DFT results

When tetragonal In2Pt [I4/mcm] (on the lattice of RhIn2) is calculated with PBEsol, the density of states within about 0.4 eV of the Fermi energy is 0.443 states/eV per atom, the elastic stiffness coefficient c11 is 163.3 GPa, the elastic stiffness coefficient c12 is 123.9 GPa, the elastic stiffness coefficient c13 is 121.7 GPa, the elastic stiffness coefficient c33 is 96.81 GPa and the elastic stiffness coefficient c44 is 42.12 GPa. We ran WC on Cu2SnTe3 [Cm] (Imm2 order) and found that its density of states within about 0.4 eV of the Fermi energy is 0.261 states/eV per atom. When rhombohedral Hf3N7Nb4 [R-3m] (at 6 GPa) is calculated with r2SCAN, the density of states within about 0.4 eV of the Fermi energy is 0.377 states/eV per atom. We ran r²SCAN-L on trigonal Hf3N6Ta2W [P3m1] and found that its density of states within about 0.4 eV of the Fermi energy is 0.324 states/eV per atom. We ran vdW-DF2 on monoclinic PtS8Sn2W [P2/m] and found that its density of states within about 0.4 eV of the Fermi energy is 0.244 states/eV per atom. When tetragonal AuNiPdZn3 [I4/mmm] (+1.5% biaxial strain in the (110) plane, other dimensions held) is calculated with r2SCAN, the density of states within about 0.4 eV of the Fermi energy is 0.316 states/eV per atom, the total energy per atom referenced to zero strain is 5.926 meV per atom and the average in-plane stress (tensile positive) is 4.506 GPa. We ran r2SCAN on monoclinic Al2As4GaIn5N4 [Pm] (on the lattice of In5GaAl2N4P4) and found that its density of states within about 0.4 eV of the Fermi energy is 0.068 states/eV per atom. When Ga4Al2N3AsP2 [R3] (+1.6% biaxial strain in the (0001) plane) is calculated with r2SCAN, the density of states within about 0.4 eV of the Fermi energy is 0.064 states/eV per atom, the total energy per atom referenced to zero strain is 5.854 meV per atom and the average in-plane stress (tensile positive) is 3.719 GPa. We ran r2SCAN on trigonal Ge4Pd6Pt [P3m1] and found that its density of states within about 0.4 eV of the Fermi energy is 0.330 states/eV per atom. When orthorhombic MoNbReSe8W [Pmm2] (+1.5% biaxial strain in the (010) plane) is calculated with r2SCAN, the density of states within about 0.4 eV of the Fermi energy is 0.386 states/eV per atom. When NbCoGe [Pnma] (+0.75% uniaxial strain along [001]) is calculated with PBEsol, the density of states within about 0.4 eV of the Fermi energy is 0.616 states/eV per atom, the total energy per atom referenced to zero strain is 0.575 meV per atom and the uniaxial tensile stress (negative in compression) is 1.870 GPa. When trigonal HfSTe7Zr3 [P3m1] (at 1.5 GPa) is calculated with rev-vdW-DF2, the density of states within about 0.4 eV of the Fermi energy is 0.348 states/eV per atom.